3C-silicon carbide (F-43m), complex of substitutional B on the Si site and substitutional B on the C site (B_Si–B_C), 3C polytype, charge +1, spin 1/2, about Cs symmetry, nucleus: C with 4 Si at 1.88 to 1.89 Å, 6.16 Å from the atom with the most spin, mean of 2 alike
functional: r²SCAN on HSE06 geometries
remark: probably depends on the cell's size; in a test radical the isotropic part was over 25% off the all-electron value
isotropic HFCC for ¹³C: 4.13 MHz
anisotropic ¹³C HFC A_aniso (A∥ = A_iso + 2A_aniso): 2.48 MHz